First-principles data

| compound | symmetry | theory | remark | result |
|---|---|---|---|---|
| AuLa2Si3 | P-6m2, no. 187 | r2SCAN meta-GGA | - | bulk modulus B 90 GPa |
| BaSe2 | C2/c | a model fitted to full electron-phonon transport (PBEsol, on bands fitted to HSE06's) | not converged | optimized power factor S²σ for electron doping (directional mean, model calibrated on full matrix elements) 3.0 μW/(cm K²) |
| YTm3O6 | Ia-3, no. 206 | HSE06 hybrid DFT | - | formation enthalpy -3.78 eV per atom |
| La2Ba3Ge2Te4 | R3m, no. 160 | r²SCAN+rVV10 | - | bulk modulus B 43 GPa |